{"formula": "Ti8GaC4", "sg": "I4/m, no. 87", "case": "zirconium atom occupying a titanium lattice site (site 2 of 2), 4.17% Zr substitution", "xc": "r2SCAN meta-GGA", "lattice constant a [Å]": 10.59, "c lattice constant [Å]": 3.120, "mean dopant–neighbour distance over the 3 closest atoms [Å]": 2.263, "atomic volume change ΔΩ/Ω0 [%]": 1.051}
{"formula": "Zr3MoRh2", "sg": "P-3m1", "xc": "r2SCAN meta-GGA", "lattice constant a [Å]": 4.659, "c lattice constant [Å]": 11.37}
{"formula": "Ca2Pd4InSb3", "sg": "P-4m2, no. 115", "xc": "r2SCAN meta-GGA", "lattice constant a [Å]": 4.480, "c lattice constant [Å]": 11.09}
{"formula": "Ti4SiC2S", "sg": "P-6m2", "xc": "r2SCAN meta-GGA", "lattice constant a [Å]": 3.128, "c lattice constant [Å]": 11.99}
{"formula": "LaCu3S3", "sg": "R-3, no. 148", "case": "bismuth atom occupying a sulfur lattice site, 1 in every 12 substituted", "xc": "r2SCAN meta-GGA", "lattice constant a [Å]": 6.805, "c lattice constant [Å]": 20.32, "mean dopant–neighbour distance over the 4 closest atoms [Å]": 2.666, "atomic volume change ΔΩ/Ω0 [%]": 2.865}
{"formula": "SnGaF5", "sg": "C2/c, no. 15", "case": "gold atom occupying a tin lattice site, 1 in every 4 substituted", "xc": "DFT (PBEsol)", "lattice constant a [Å]": 9.072, "b-axis lattice constant [Å]": 6.735, "c lattice constant [Å]": 7.642, "mean dopant–neighbour distance over the 4 closest atoms [Å]": 2.232, "atomic volume change ΔΩ/Ω0 [%]": 0.471}
{"formula": "copper zinc tin sulphide", "sg": "P-42c, no. 112", "case": "germanium atom occupying a tin lattice site, 1 in every 4 substituted", "xc": "r2SCAN meta-GGA", "lattice constant a [Å]": 5.388, "c lattice constant [Å]": 10.75, "mean dopant–neighbour distance over the 4 closest atoms [Å]": 2.275, "atomic volume change ΔΩ/Ω0 [%]": -1.633}
{"formula": "WCr", "sg": "Pm-3m, no. 221", "case": "vanadium atom occupying a tungsten lattice site, 25% V substitution", "xc": "r2SCAN meta-GGA", "lattice constant a [Å]": 2.987, "mean dopant–neighbour distance over the 8 closest atoms [Å]": 2.587, "atomic volume change ΔΩ/Ω0 [%]": -2.345}
{"formula": "In7GaP6Sb2", "sg": "Cm, no. 8", "xc": "r2SCAN meta-GGA", "lattice constant a [Å]": 8.514, "b-axis lattice constant [Å]": 8.494, "c lattice constant [Å]": 11.99}
{"formula": "LaZr4Se8", "sg": "R-3m, no. 166", "case": "tungsten atom occupying a zirconium lattice site (site 2 of 2), 1 in every 16 substituted", "xc": "r2SCAN meta-GGA", "lattice constant a [Å]": 7.554, "c lattice constant [Å]": 21.37, "mean dopant–neighbour distance over the 6 closest atoms [Å]": 2.674, "atomic volume change ΔΩ/Ω0 [%]": -0.673}
{"formula": "NiAs-type PtSn", "sg": "P63/mmc", "xc": "r2SCAN meta-GGA", "lattice constant a [Å]": 4.136, "c lattice constant [Å]": 5.478, "experimental value": "a = 4.1, c = 5.432 Å (niggliite)"}
{"formula": "MoAl5", "sg": "R-3c, no. 167", "case": "copper atom occupying a molybdenum lattice site, 1 in every 8 substituted", "xc": "r2SCAN meta-GGA", "lattice constant a [Å]": 4.888, "c lattice constant [Å]": 26.37, "mean dopant–neighbour distance over the 12 closest atoms [Å]": 2.787, "atomic volume change ΔΩ/Ω0 [%]": 0.002}
{"formula": "CaC6", "sg": "P63/mmc, no. 194", "case": "boron atom occupying a carbon lattice site, 2.08% B substitution", "xc": "r2SCAN meta-GGA", "lattice constant a [Å]": 4.342, "c lattice constant [Å]": 8.903, "mean dopant–neighbour distance over the 3 closest atoms [Å]": 1.500, "atomic volume change ΔΩ/Ω0 [%]": -0.081}
{"formula": "CaAuAs", "case": "(11-20) slab, thickness ≈ 11 Å, indices referred to the ordered cell", "xc": "DFT (PBEsol)", "lattice constant a [Å]": 4.095, "b-axis lattice constant [Å]": 7.502, "mean nearest-neighbor separation [Å]": 2.671, "thickness d from the bottommost to the topmost atom [Å]": 9.255}
{"formula": "HfNi4Al3", "sg": "R-3m, no. 166", "case": "silicon atom occupying an aluminum lattice site (8-fold site), 1 in every 12 substituted", "xc": "r2SCAN meta-GGA", "lattice constant a [Å]": 4.122, "c lattice constant [Å]": 20.86, "mean dopant–neighbour distance over the 8 closest atoms [Å]": 2.408, "atomic volume change ΔΩ/Ω0 [%]": -0.301}
{"formula": "WZn6", "sg": "Fm-3m, no. 225", "case": "magnesium atom occupying a zinc lattice site, 1 in every 24 substituted", "xc": "r2SCAN meta-GGA", "lattice constant a [Å]": 7.643, "mean dopant–neighbour distance over the 10 closest atoms [Å]": 2.753, "atomic volume change ΔΩ/Ω0 [%]": 1.085}
{"formula": "Mg2Cd2S3Se", "sg": "R3m", "xc": "r2SCAN meta-GGA", "lattice constant a [Å]": 4.124, "c lattice constant [Å]": 40.50}
{"formula": "AgBSe2", "case": "Ga substituting for B in a sheet, 1 in 8", "xc": "HSE06 hybrid DFT", "lattice constant a [Å]": 4.547, "b-axis lattice constant [Å]": 7.537, "thickness d from the bottommost to the topmost atom [Å]": 3.716, "mean dopant–neighbour distance over the 3 closest atoms [Å]": 2.390, "relative change in area per atom [%]": 1.879}
{"formula": "CaRhGe2", "sg": "C2/m, no. 12", "xc": "r2SCAN meta-GGA", "lattice constant a [Å]": 16.39, "b-axis lattice constant [Å]": 8.867, "c lattice constant [Å]": 4.401}
{"formula": "Nb2VW", "sg": "P4/mmm, no. 123", "xc": "r2SCAN meta-GGA", "remark": "not the ground state; doubtful", "lattice constant a [Å]": 4.520, "c lattice constant [Å]": 3.199}
{"formula": "Au3Cd5", "sg": "C2/c, no. 15", "case": "zinc atom occupying a cadmium lattice site (6-fold site), 1 in every 20 substituted", "xc": "r2SCAN meta-GGA", "lattice constant a [Å]": 12.03, "b-axis lattice constant [Å]": 10.77, "c lattice constant [Å]": 5.428, "mean dopant–neighbour distance over the 6 closest atoms [Å]": 2.687, "atomic volume change ΔΩ/Ω0 [%]": -0.964}
{"formula": "Ba6Os2N6O", "sg": "R-3", "xc": "r2SCAN meta-GGA", "lattice constant a [Å]": 8.086, "c lattice constant [Å]": 17.31}
{"formula": "Pd7GaAs2", "sg": "I4/mmm", "xc": "r2SCAN meta-GGA", "lattice constant a [Å]": 3.967, "c lattice constant [Å]": 20.17, "density [g/cc]": 10.09, "mean nearest-neighbor separation [Å]": 2.557, "shortest interatomic distance [Å]": 2.488}
{"formula": "Sc3InN4", "sg": "Pm-3m, no. 221", "case": "carbon atom occupying a nitrogen lattice site (next to 6 Sc), 6.25% C substitution", "xc": "DFT (PBEsol)", "lattice constant a [Å]": 4.532, "mean dopant–neighbour distance over the 6 closest atoms [Å]": 2.277, "atomic volume change ΔΩ/Ω0 [%]": 0.514}